First-principles data

r²SCAN gives VPtGe (P21/m) (+4.5% biaxial strain in the (100) plane) (remark: without LO-TO splitting) a top zone-centre optical mode of 280 1/cm. PET-MAD-S 1.6 (machine-learned potential) gives wurtzite gallium arsenide (+6.75% shear strain between [0001] and [11-20]) a lowest ω_opt(Γ) (< 0 if imaginary) of 63.61 1/cm. SevenNet-0 (machine-learned potential) gives Mo₂Co₅Pt (Amm2) a polycrystalline transverse sound velocity of 2.374 km s⁻¹ and a Debye temperature Θ_D from the average sound velocity of 345.5 K. vdW-DF3-opt2 predicts that ScZr2N3 (P-3m1) has an average volume per atom of 11.8 Å^3/atom. HSE predicts that CaAu₂Si₂ (I4/mmm) (remark: without LO-TO splitting) has a top zone-centre optical mode of 457 1/cm. WC gives AlB2-type calcium disilicide (at 5 GPa) a calculated E_g of 0.00 eV. As measured, CaSi2 (Cc type, tetragonal) at ambient pressure has a band gap of 0 eV (a metal, no gap). r²SCAN gives scheelite-type lanthanum arsenate an E_f of -2.60 eV per atom. In the lab, LaAsO4 (P21/c) shows a formation enthalpy of -1556.9 kJ/mol (298 K). MACE-MPA-0 (machine-learned potential) predicts that HfSn₃Zr₄N₂ (Fmmm) has an E_f of -0.34 eV per atom. MACE-MPA-0 (machine-learned potential) predicts that TaMoCuPt (Pmmm) has an E_f of -0.21 eV per atom. GGA-PBEsol gives ordered Cd₀.₂Hg₀.₂Zn₀.₆Se (R3m) (remark: doubtful: the k-mesh, or the interpolation on it, may be too coarse) a c-axis lattice thermal conductivity at 300 K of 0.949 W m⁻¹ K⁻¹. PBE0-1/3 gives Mg₂NiO₃ (Immm) (-1% uniaxial strain along [100]) a calculated E_g of 7.26 eV. PET-OMat-S (machine-learned potential) gives ZrSi2CGe2 (Imm2) a lowest ω_opt(Γ) (< 0 if imaginary) of 63.96 1/cm.